orthorhombic Y5Ge2Sb2 in No. 64 was studied in r2SCAN, where its charge-current spin polarization P_j (majority spin positive) equals 0.00 %, its smallest principal plasma frequency equals 1.48 eV, its maximum directional plasma frequency ω_p,max equals 1.95 eV, its ρλ equals 34.1 10⁻¹⁶ Ω m², its ρλ along the best axis equals 29.8 10⁻¹⁶ Ω m² and its highest ρλ among the transport axes equals 44.7 10⁻¹⁶ Ω m². Within r2SCAN, a (010)-oriented orthorhombic BiMg2InN4 surface in No. 31 is found to have a valence band maximum below the vacuum level of 5.16 eV. rhombohedral In3SiO6 in No. 148 was studied in r2SCAN, where its volume equals 12.0 Å³/atom. a (20-21)-oriented hexagonal AcRh6Sn4 surface in No. 187 was studied in r2SCAN, where its surface energy per unit area equals 1.38 J/m². Within r²SCAN+rVV10, harmonic, Ho2Cu4As5 in I4/mmm is found to have a lowest zone-centre optical mode frequency calculated with r2SCAN (negative if imaginary) of 53 cm^-1, a maximum Γ-point phonon frequency ω_max (r²SCAN, no non-analytic term correction) of 227 cm^-1, a lowest r2SCAN phonon frequency at zone-boundary points q = G/2 (negative if imaginary) of 31 cm^-1, a frequency of the leading phonon instability in r²SCAN (negative, 0 if no mode is unstable) of 0 cm^-1, an upper limit of the r2SCAN phonon spectrum of 244 cm^-1 and a centre of gravity of the r²SCAN vibrational density of states of 140 cm^-1. Within HSE06+D3, skippenite (Bi2TeSe2) in R-3m is found to have a net magnetization of 0.00 Bohr magnetons per atom. Within r2SCAN, a (100)-oriented tetragonal AgCuZnSnSe4 surface in No. 82 is found to have a surface energy per unit area of 0.55 J/m². Within rev-vdW-DF2, monoclinic ordered Zr0.5Ti0.5Te2 in No. 10 is found to have a net magnetization of 0.00 Bohr magnetons per atom.